First-principles data

compound & symmetry & case & method & remark & indium-115 isotropic HFC constant [MHz] & axial component of the ¹¹⁵In hyperfine tensor, (A∥ − a_iso)/2 [MHz] \\
\hline
bixbyite In2O3 & Ia-3 & Be on In's site, charge +1, spin 1, on the In site with 6 O at a mean 2.19 Å, about C1 symmetry, nucleus: In with 6 O at 2.14 to 2.32 Å, 2.24 Å from the atom with the most spin & PBEsol on HSE06 geometries & a lower, rearranged state exists; the isotropic part lacks core polarization & -41.5 & -0.81 \\